DFT results

HSE06 predicts that beta-SrCN2 (remark: or more) has a minimum same-k energy spacing from the lowest conduction band to the next near the conduction band minimum in HSE06 of 3 eV.

HSE06 gives ordered Hg0.5Cd0.5O (C2/m, #12) (remark: or more) a minimum same-k energy spacing from the lowest conduction band to the next near the conduction band minimum in HSE06 of 3 eV.

HSE06 predicts that ordered Mg0.25Zn0.75O (Pmn21, #31) (remark: or more) has a minimum same-k energy spacing from the lowest conduction band to the next near the conduction band minimum in HSE06 of 3 eV.

HSE06 predicts that Sr2ZnTeO6 (C2/m) (remark: or more) has a minimum same-k energy spacing from the lowest conduction band to the next near the conduction band minimum in HSE06 of 3 eV.

HSE06 gives Mg4TeO7 (F-43m, #216) (remark: or more) a minimum same-k energy spacing from the lowest conduction band to the next near the conduction band minimum in HSE06 of 3 eV.

HSE06 gives CdZn2O3 (Cc) (remark: or more) a minimum same-k energy spacing from the lowest conduction band to the next near the conduction band minimum in HSE06 of 3 eV.

HSE06 gives SrThN2 (R-3m, #166) (remark: or more) a minimum same-k energy spacing from the lowest conduction band to the next near the conduction band minimum in HSE06 of 3 eV.

HSE06 gives ZnBeO2 (Pna21, #33) (remark: or more) a minimum same-k energy spacing from the lowest conduction band to the next near the conduction band minimum in HSE06 of 3 eV.

HSE06 gives LuScN2 (R-3m, #166) (remark: or more) a minimum same-k energy spacing from the lowest conduction band to the next near the conduction band minimum in HSE06 of 3 eV and a minimum direct CB1–CB2 splitting near the CBM (HSE06, up to 5 eV) of 5.00 eV.

HSE06 predicts that rock-salt SrO (remark: or more) has a minimum same-k energy spacing from the lowest conduction band to the next near the conduction band minimum in HSE06 of 3 eV.

HSE06 gives CaCd3O4 (Cmmm) (remark: or more) a minimum same-k energy spacing from the lowest conduction band to the next near the conduction band minimum in HSE06 of 3 eV.

HSE06 gives Mg2ZnO3 (Cmc21, #36) (remark: or more) a minimum same-k energy spacing from the lowest conduction band to the next near the conduction band minimum in HSE06 of 3 eV.

HSE06 gives Ag2ZnSiO4 (I-4) (remark: or more) a minimum same-k energy spacing from the lowest conduction band to the next near the conduction band minimum in HSE06 of 3 eV.